DFT results

Formula; Space group; System; Theory; Remark; Result
Si2N2O; Cmc21; Bi on Si's site, charge 0, spin 1/2, about C1 symmetry, nucleus: N with 2 Si at 1.70 to 1.71 Å and 1 Bi at 2.10 Å, 3.35 Å from the atom with the most spin; r2SCAN on HSE06 geometries; in a test radical the isotropic part was over 25% off the all-electron value; "¹⁴N isotropic hyperfine coupling constant 20.6 MHz; ¹⁴N anisotropic hyperfine constant b (A∥ = a + 2b) 4.86 MHz"
h-boron nitride; -; Be_B center, at the measured lattice, charge 0, spin 1/2, about C2v symmetry, nucleus: N with 2 B at 1.41 Å and 1 Be at 1.54 Å, 2.69 Å from the atom with the most spin, mean of 2 alike; PBEsol on HSE06 geometries; -; "¹⁴N isotropic hyperfine coupling constant 0.99 MHz; ¹⁴N anisotropic hyperfine constant b (A∥ = a + 2b) 3.06 MHz; CQ(¹⁴N) -2.34 MHz; atomic spin population (Voronoi partitioning) 0.064 electrons"
aluminium nitride (AlN); -; Sc_Al-Zr_Al pair, charge 0, spin 1/2, about C1 symmetry, nucleus: N with 3 Al at 1.86 to 1.89 Å and 1 Zr at 2.12 Å, 2.12 Å from the atom with the most spin; HSE06; -; "¹⁴N isotropic hyperfine coupling constant 10.2 MHz; ¹⁴N anisotropic hyperfine constant b (A∥ = a + 2b) 1.71 MHz; CQ(¹⁴N) -0.95 MHz; EFG asymmetry parameter η 0.19; atomic spin population (Voronoi partitioning) 0.035 electrons; l = 0 projected spin population in the atom's PAW sphere 0.003 electrons"
germanium (Ge); -; N_Ge-Oᵢ pair, at the measured lattice, charge 0, spin 1/2, about C1 symmetry, nucleus: N with 3 Ge at 1.92 to 1.97 Å, part of the defect, 3.03 Å from the atom with the most spin; r2SCAN on HSE06 geometries; in a test radical the isotropic part was over 25% off the all-electron value; "¹⁴N isotropic hyperfine coupling constant 42.6 MHz; ¹⁴N anisotropic hyperfine constant b (A∥ = a + 2b) 4.06 MHz"
gallium(III) nitride (GaN); -; Ir_Ga center, charge 0, spin 1, about Cs symmetry, nucleus: N with 3 Ga at 1.91 to 1.96 Å and 1 Ir at 2.04 Å, 2.04 Å from the atom with the most spin, mean of 2 alike; r2SCAN on HSE06 geometries; in a test radical the isotropic part was over 25% off the all-electron value; "¹⁴N isotropic hyperfine coupling constant 10.5 MHz; ¹⁴N anisotropic hyperfine constant b (A∥ = a + 2b) 2.41 MHz"
diamond cubic Si; Fd-3m; S on Si's site next to interstitial N, charge 0, spin 1/2, about Cs symmetry, nucleus: N with 3 Si at 1.71 to 1.77 Å, part of the defect, 5.34 Å from the atom with the most spin; PBEsol on HSE06 geometries; the cell is far too small for this state; "¹⁴N isotropic hyperfine coupling constant 0.65 MHz; ¹⁴N anisotropic hyperfine constant b (A∥ = a + 2b) 0.20 MHz; CQ(¹⁴N) -1.49 MHz; atomic spin population (Voronoi partitioning) 0.004 electrons"
beta-trisilicon tetranitride; #176; Hg_Si center, charge -3, spin 1/2, about Cs symmetry, nucleus: N with 3 Si at 1.74 to 1.79 Å, 2.61 Å from the atom with the most spin; DD-PBE0 on HSE06 geometries; this charge is never the stable one; "¹⁴N isotropic hyperfine coupling constant 9.15 MHz; ¹⁴N anisotropic hyperfine constant b (A∥ = a + 2b) 4.48 MHz; CQ(¹⁴N) -2.03 MHz; atomic spin population (Voronoi partitioning) 0.086 electrons"